Calculated properties

Crystal; Space group; System; Functional; Remark; ΔHf [eV atom⁻¹]; experiment
ZrReSe4; C2/m; -; HSE06 hybrid DFT; doubtful: it includes the strain energy of another functional's geometry; -0.82; -
Cd2GeAs4; Pnma; -; r2SCAN+rVV10; -; -0.13; -
Ag3AuGeSb3; P4/mmm; -; DFT (PBEsol); -; 0.17; -
Na3LiPo4Se4S4; C222; -; PET-MAD-S 1.6 (machine-learned potential); -; -0.60; -
Zr3PdPtNiAl3; P-6; -; TPSS; doubtful: it includes the strain energy of another functional's geometry; -0.80; -
Ni5CuAu3; Imm2; -; DFT (PBEsol); -; 0.08; -
PdAg2GaF6; P-1; -; SevenNet-l3i5 (machine-learned potential); -; -1.61; -
In4Al5GaAs8Bi2; C2; -; PET-OMat-S (machine-learned potential); -; -0.23; -
MgCd3SSe3; Cm; -; HSE06 hybrid DFT; -; -0.94; -
PbCdSn2Te4; C2/m; -; N12; doubtful: it includes the strain energy of another functional's geometry; -0.25; -
AgCu9; C2/m; -; r2SCAN meta-GGA; -; 0.04; -
Ti3MnPd4; P4/mmm; -; HSE06 hybrid DFT; doubtful: it includes the strain energy of another functional's geometry; -0.47; -
CsTiTe2; C2/c; -; SevenNet-0 (machine-learned potential); -; -0.97; -
TaVGe; Pnma; -; r2SCAN+SOC; doubtful: it includes the strain energy of another functional's geometry; -0.47; -
MgYSc2Zn4; R-3m; -; HSE06 hybrid DFT; -; -0.31; -
Mg2In6Ga; Immm; -; DFT-LDA; doubtful: it includes the strain energy of another functional's geometry; -0.04; -
CaSc2O4; Cmcm; -; r2SCAN meta-GGA; -; -3.69; -
Mo5Se8Te2; Cm; sheet, 1 layer; rVV10; -; -0.41; -
Cs5CuSb2; R-3m; -; MACE-MPA-0+D3(BJ) (machine-learned potential); -; -0.34; -
Zr2Te3Se; Cm; -; r2SCAN meta-GGA; -; -1.08; -
Ta3Si; I-4; -; r2SCAN meta-GGA; -; -0.45; Ta3Si (P42/n): formation enthalpy = -36.9 kcal/mol (298 K)
Cd4Sn4Se5STe2; I4mm; -; r2SCAN meta-GGA; -; -0.45; -
changchengite (IrBiS); -; -; HSE06 hybrid DFT; -; -0.41; -
NbSn2PtTe7Se; Pm; -; rev-vdW-DF2; -; -0.22; -
HfTe5; Cm; -; r2SCAN+rVV10; doubtful: it includes the strain energy of another functional's geometry; -0.46; -
Zr3PdPt3As4; Cm; -; DFT (PBEsol); -; -0.79; -
Fr4CuBr3; Cmmm; -; PET-MAD-S 1.6 (machine-learned potential); -; -1.33; -
Ti2Cr2C3; C2/m; -; HSE06 hybrid DFT; doubtful: it includes the strain energy of another functional's geometry; -0.30; -
SrW6S8; R-3; -; MACE-MPA-0 (machine-learned potential); -; -0.68; -
V2O5; P21/c; sheet, 1 layer; N12; doubtful: it includes the strain energy of another functional's geometry; -2.17; -
Hf2Zr2NbN5; I4mm; -; r2SCAN meta-GGA; -; -1.76; -
Bi2In2Sb2Te9; Cm; -; PET-OMat-S (machine-learned potential); doubtful: it includes the strain energy of another functional's geometry; -0.19; -